Simulation summary

The reaction O-[C3H9Si]* + Ru(EtCp)2 → O-Ru(EtCp)* + [C3H9Si]EtCp (Ru(EtCp)2 = bis(ethylcyclopentadienyl)ruthenium) at a full inhibitor layer of (dimethylamino)trimethylsilane (bound by SiMe3(NMe2) + H* → SiC3H9* + C2H7N; 3.1 per nm²) on OH-covered m-HfO2(-111) (terminal hydroxyls: 2.3 nm⁻², bridging hydroxyls: 2.3 nm⁻²) (in-plane cell area 1.31 nm², pressure of the gas 10 Pa) was studied in transition-state theory on optB88-vdW//r2SCAN+rVV10 (remark: not checked against measurements; crowded by its periodic images; from a constrained structure, not a true saddle; with estimated vibrations), where its activation energy for reaction out of the adsorbed state from the Arrhenius equation at 250 °C equals 5.91 eV and its lg(k/s⁻¹) for the reaction starting from the adsorbed state, 250 °C equals -43.8.
The reaction Mo(CO)5* + H2 → Mo(CO)5(H2) (which leaves the surface) on methylated amorphous SiO2 (a model of SiOCH), with 2.8 Si-CH3 and 1.4 OH per nm², carrying the product of Mo(CO)6 → Mo(CO)5* + CO (in-plane cell area 1.45 nm², pressure of the gas 10 Pa) was studied in transition-state theory on rev-vdW-DF2//r2SCAN+rVV10 (remark: not checked against measurements; one patch of a glass that a learned potential made; the slab may have a lower form), where its activation energy for reaction out of the adsorbed state from the Arrhenius equation at 250 °C equals 0.47 eV, its lg(k/s⁻¹) for the reaction starting from the adsorbed state, 250 °C equals 7.2, its log10 of the backward rate constant (s⁻¹) at 250 °C equals 9.4 and its log10 of the reactive sticking probability at 250 °C equals -5.2.
The reaction Si(OH)(OtBu)3 → C12H27O4Si* + H* (by O-H scission; Si(OH)(OtBu)3 = tris(tert-butoxy)(hydroxy)silane) at a full inhibitor layer of butanethiol (bound by BuSH → C4H9S* + ½ H2; 5.7 per nm²) on bare Ru(0001) (1.57 nm² cell, gas at 10 Pa) was studied in transition-state theory on r2SCAN+rVV10 (remark: not checked against measurements; a surface atom is drawn up, over an unknown barrier; from a constrained structure, not a true saddle; with estimated vibrations), where its activation energy for reaction out of the adsorbed state from the Arrhenius equation at 250 °C equals 7.35 eV, its log10 of the frequency factor for reaction of the adsorbed molecule in s⁻¹ at 250 °C equals 13.5, its lg(k/s⁻¹) for the reaction starting from the adsorbed state, 250 °C equals -57.3 and its log10 of the reactive sticking probability at 250 °C equals -70.9.
The reaction MoCl5 → MoCl4* + Cl* at a full inhibitor layer of octylphosphonic acid (bound by OctPO3H2 → PC8H18O3* + ½ H2; 5.0 per nm²) on clean TiN(100) (in-plane cell area 1.78 nm², pressure of the gas 10 Pa) was studied in transition-state theory on optB88-vdW//r2SCAN+rVV10 (remark: not checked against measurements; an unconfirmed saddle; the adsorbed precursor is ionized, so this holds only at about one per cell; with estimated vibrations), where its activation energy for reaction out of the adsorbed state from the Arrhenius equation at 400 °C equals 1.16 eV, its lg(k/s⁻¹) for the reaction starting from the adsorbed state, 400 °C equals 2.1 and its base-10 logarithm of the per-site forward rate in s⁻¹ at 400 °C, assuming no reverse reaction equals -3.4.
The reaction Hf(NMe2)4 → C8H23HfN4* + H* (by C-H scission; Hf(NMe2)4 = tetrakis(dimethylamido)hafnium) at a full inhibitor layer of dichlorodimethylsilane (bound by SiMe2Cl2 → SiC2H6* + 2 Cl*; 2.0 per nm²) on bare W(110) (1.48 nm² cell, gas at 10 Pa) was studied in transition-state theory on r2SCAN+rVV10 (remark: not checked against measurements; the inhibitors move aside, over an unknown barrier; with estimated vibrations), where its activation energy for reaction out of the adsorbed state from the Arrhenius equation at 250 °C equals 0.33 eV, its log10 of the frequency factor for reaction of the adsorbed molecule in s⁻¹ at 250 °C equals 8.5, its lg(k/s⁻¹) for the reaction starting from the adsorbed state, 250 °C equals 5.3, its log10 of the backward rate constant (s⁻¹) at 250 °C equals 6.3 and its log10 of the reactive sticking probability at 250 °C equals -6.6.
Within transition-state theory on optB88-vdW//r2SCAN+rVV10, the reaction [C6H6N]* + Ru(acac)2(CO)2 → acac* + [C6H6N]Ru(acac)(CO)2 (Ru(acac)2(CO)2 = bis(acetylacetonato)dicarbonylruthenium) at a full inhibitor layer of aniline (bound by aniline → C6H6N* + ½ H2; 5.4 per nm²) on bare Cu(111) (1.48 nm² cell, gas at 10 Pa) (remark: not checked against measurements; a surface atom is drawn up, over an unknown barrier; from a constrained structure, not a true saddle; with estimated vibrations) is found to have an activation energy for reaction out of the adsorbed state from the Arrhenius equation at 250 °C of 2.67 eV, a lg(k/s⁻¹) for the reaction starting from the adsorbed state, 250 °C of -12.9 and a log10 of the reactive sticking probability at 250 °C of -25.9.
The reaction Ru(dmbd)(CO)3 → Ru(dmbd)(CO)2* + CO (Ru(dmbd)(CO)3 = tricarbonyl(2,3-dimethylbutadiene)ruthenium) on β-Si3N4(0001) (surface groups per nm²: 6.0 Si-H, 6.0 NH) (in-plane cell area 1.50 nm², pressure of the gas 10 Pa) was studied in transition-state theory on ωB97M-V//r2SCAN+rVV10 (remark: r2SCAN+rVV10 missed its lab check on sticking probabilities), where its activation energy for reaction out of the adsorbed state from the Arrhenius equation at 250 °C equals 2.26 eV, its lg(k/s⁻¹) for the reaction starting from the adsorbed state, 250 °C equals -7.5, its log10 of the backward rate constant (s⁻¹) at 250 °C equals 6.9 and its log10 of the reactive sticking probability at 250 °C equals -19.9.
Within transition-state theory on rev-vdW-DF2//r2SCAN+rVV10, the reaction O-[C8H11O2Si]* + MoCl5 → O-MoCl4* + [C8H11O2Si]Cl at a full inhibitor layer of trimethoxy(phenyl)silane (bound by SiPh(OMe)3 + H* → SiC8H11O2* + CH4O; 1.8 per nm²) on a-Al2O3 (7.2 OH/nm²) (in-plane cell area 1.11 nm², pressure of the gas 10 Pa) (remark: not checked against measurements; an unconfirmed saddle; one patch of a glass that a learned potential made; the slab has a lower form; with estimated vibrations) is found to have an activation energy for reaction out of the adsorbed state from the Arrhenius equation at 400 °C of 1.06 eV, a lg(k/s⁻¹) for the reaction starting from the adsorbed state, 400 °C of 5.6 and a log10 of the reactive sticking probability at 400 °C of -6.8.
The reaction MoCl5 → MoCl4* + Cl* at a full inhibitor layer of butylphosphonic acid (bound by BuPO3H2 → PC4H10O3* + ½ H2; 5.2 per nm²), less one molecule per cell, on bare cubic TaN(100), distorted (1.54 nm² cell, gas at 10 Pa) was studied in transition-state theory on optB88-vdW//r2SCAN+rVV10 (remark: not checked against measurements; each molecule is taken to wait as the bound ion; from a constrained structure, not a true saddle; the adsorbed precursor is ionized, so this holds only at about one per cell; the ideal slab's distortion is peculiar to this cell; the reference layer relaxed to a lower form; the top may be a constrained point on the way into the layer; with estimated vibrations), where its activation energy for reaction out of the adsorbed state from the Arrhenius equation at 400 °C equals 1.28 eV and its lg(k/s⁻¹) for the reaction starting from the adsorbed state, 400 °C equals 0.9.
Within transition-state theory on r2SCAN+rVV10, the reaction Mo(CO)6 → Mo(CO)5* + CO* at a full inhibitor layer of octylphosphonic acid (bound by OctPO3H2 → PC8H18O3* + ½ H2; 5.9 per nm²), less one molecule per cell, on clean Mo(110) surface (in-plane cell area 1.54 nm², pressure of the gas 10 Pa) (remark: not checked against measurements; from a constrained structure, not a true saddle; other bonds change too; the inhibitors move aside, over an unknown barrier; the reference layer relaxed to a lower form; the top may be a constrained point on the way into the layer; with estimated vibrations) is found to have an activation energy for reaction out of the adsorbed state from the Arrhenius equation at 250 °C of 3.71 eV, a log10 of the frequency factor for reaction of the adsorbed molecule in s⁻¹ at 250 °C of 9.0, a lg(k/s⁻¹) for the reaction starting from the adsorbed state, 250 °C of -26.8 and a log10 of the reactive sticking probability at 250 °C of -38.7.
Within transition-state theory on HSE06-D3(BJ)//r2SCAN+rVV10, the reaction MoF6 → MoF5* + F* on hydroxylated hexagonal La2O3(0001), with 10.0 OH per nm² (1.20 nm² cell, gas at 10 Pa) (remark: r2SCAN+rVV10 missed its lab check on sticking probabilities; includes a surface proton's move; other bonds change too; the slab has a lower form; the surface has many forms, and lower ones may exist) is found to have an activation energy for reaction out of the adsorbed state from the Arrhenius equation at 250 °C of 0.92 eV, a lg(k/s⁻¹) for the reaction starting from the adsorbed state, 250 °C of 5.7 and a base-10 logarithm of the per-site forward rate in s⁻¹ at 250 °C, assuming no reverse reaction of 4.2.
The reaction [C4H9O3P]H* + Ru(EtCp)2 → [C4H9O3P]Ru(EtCp)* + EtCpH (Ru(EtCp)2 = bis(ethylcyclopentadienyl)ruthenium) at a full inhibitor layer of butylphosphonic acid (bound by BuPO3H2 → PC4H10O3* + H*; 2.8 per nm²) on wurtzite CoO(0001) with 5.7 bridging OH per nm² (a model of native cobalt oxide) (in-plane cell area 1.40 nm², pressure of the gas 10 Pa) was studied in transition-state theory on optB88-vdW//r2SCAN+rVV10 (remark: not checked against measurements; an unconfirmed saddle; this method nearly closes the oxide's gap; with estimated vibrations), where its activation energy for reaction out of the adsorbed state from the Arrhenius equation at 250 °C equals 1.61 eV, its lg(k/s⁻¹) for the reaction starting from the adsorbed state, 250 °C equals -2.2, its log10 of the backward rate constant (s⁻¹) at 250 °C equals 6.0 and its base-10 logarithm of the per-site forward rate in s⁻¹ at 250 °C, assuming no reverse reaction equals -4.9.